DFT results

When InS (P63/mmc) is calculated with r2SCAN+rVV10, the In 5s PDOS per atom integrated over occupied states is 1.1, the VBM-referenced center of mass of the occupied In 5s partial DOS is -5.67 eV, the In 5p PDOS per atom integrated over occupied states is 1.6, the S 3p PDOS per atom integrated over occupied states is 4.6 and the VBM-referenced center of mass of the occupied S 3p partial DOS is -2.91 eV.
When In3RuSc2 (P6_3/mmc, no. 194) is calculated with r²SCAN, the In 5p PDOS per atom integrated over occupied states is 2.4 and the normalized first moment of the occupied In 5p projected density of states about E_F is -3.12 eV.
When Cr12Ga2Zn3Se24 (I-4m2, no. 119) is calculated with r²SCAN, the Zn 3d PDOS per atom integrated over occupied states is 10, the VBM-referenced center of mass of the occupied Zn 3d partial DOS is -7.15 eV, the Ga 4s PDOS per atom integrated over occupied states is 1.1, the VBM-referenced center of mass of the occupied Ga 4s partial DOS is -7.74 eV, the Ga 4p PDOS per atom integrated over occupied states is 1.7 and the Cr 3d PDOS per atom integrated over occupied states is 4.7.
We ran r2SCAN+rVV10 on OsTe2Cl12 (P-1, no. 2) and found that its Os 5d PDOS per atom integrated over occupied states is 6.0, its VBM-referenced center of mass of the occupied Os 5d partial DOS is -3.56 eV, its Te 5s PDOS per atom integrated over occupied states is 1.4, its VBM-referenced center of mass of the occupied Te 5s partial DOS is -10.38 eV, its Te 5p PDOS per atom integrated over occupied states is 2.6 and its Cl 3p PDOS per atom integrated over occupied states is 5.3.
When PbU (I4_1/amd, no. 141) is calculated with r²SCAN, the Pb 6p PDOS per atom integrated over occupied states is 2.5 and the normalized first moment of the occupied Pb 6p projected density of states about E_F is -2.04 eV.
When Sn2Rh4Mn (R-3m, no. 166) is calculated with r²SCAN, the Mn 3d PDOS per atom integrated over occupied states is 5.5, the normalized first moment of the occupied Mn 3d projected density of states about E_F is -2.86 eV, the Rh 4d PDOS per atom integrated over occupied states is 8.5, the normalized first moment of the occupied Rh 4d projected density of states about E_F is -2.29 eV, the Sn 5s PDOS per atom integrated over occupied states is 1.3 and the normalized first moment of the occupied Sn 5s projected density of states about E_F is -8.21 eV.
We ran r²SCAN on LaCa5 (P-6m2, no. 187) and found that its La 5d PDOS per atom integrated over occupied states is 2.6, its normalized first moment of the occupied La 5d projected density of states about E_F is -0.79 eV, its La 4f PDOS per atom integrated over occupied states is 0.1 and its normalized first moment of the occupied La 4f projected density of states about E_F is -0.65 eV.
When CoPt3Bi8 (P2/m) is calculated with r2SCAN+rVV10, the Bi 6p PDOS per atom integrated over occupied states is 3.2 and the normalized first moment of the occupied Bi 6p projected density of states about E_F is -3.14 eV.
When C13H11BrO2S (P-1) is calculated with r2SCAN+rVV10, the C 2p PDOS per atom integrated over occupied states is 2.8, the VBM-referenced center of mass of the occupied C 2p partial DOS is -4.87 eV, the H 1s PDOS per atom integrated over occupied states is 0.7, the VBM-referenced center of mass of the occupied H 1s partial DOS is -5.70 eV, the O 2p PDOS per atom integrated over occupied states is 4.5 and the VBM-referenced center of mass of the occupied O 2p partial DOS is -3.52 eV.
When InCu2Zr2 (Cmmm, no. 65) is calculated with r²SCAN, the Zr 4d PDOS per atom integrated over occupied states is 3.2, the normalized first moment of the occupied Zr 4d projected density of states about E_F is -1.99 eV, the Cu 3d PDOS per atom integrated over occupied states is 9.6, the normalized first moment of the occupied Cu 3d projected density of states about E_F is -3.60 eV, the In 5s PDOS per atom integrated over occupied states is 1.2 and the normalized first moment of the occupied In 5s projected density of states about E_F is -6.08 eV.
We ran r²SCAN on NaZnIn(SO4)3 (R3c) and found that its S 3p PDOS per atom integrated over occupied states is 1.2, its VBM-referenced center of mass of the occupied S 3p partial DOS is -6.11 eV, its O 2p PDOS per atom integrated over occupied states is 4.9 and its VBM-referenced center of mass of the occupied O 2p partial DOS is -2.85 eV.
We ran r²SCAN on Co12Ce2P7 (P-6, no. 174) and found that its P 3p PDOS per atom integrated over occupied states is 3.6 and its normalized first moment of the occupied P 3p projected density of states about E_F is -5.32 eV.